Calculated properties

crystal optics for second-harmonic generation (r²SCAN+rVV10's bands, shifted to HSE06's gap) predicts that SnPSeS2 (space group #7) (wavelength: 2090) has a walk-off angle along the optimal phase-matching direction at 2090 nm of 1.8 °, a 2090 nm birefringence of 0.107 and a min. phase-matched λ2ω of 795 nm.